DFT results

| crystal | space group | system | theory | remark | result |
|---|---|---|---|---|---|
| Mg2CdZn5O8 | #160 | neutral Cu interstitial (Cu_i), 48-atom cell, from the pure elements | HSE06 | doubtful: it includes the strain energy of another functional's geometry | formation energy 2.61 eV |
| chalcopyrite copper gallium sulfide | - | Rh-on-Cu substitution (RhCu), 1 in 8 | PET-OMat-S (machine-learned potential) | - | substitution energy 1.67 eV |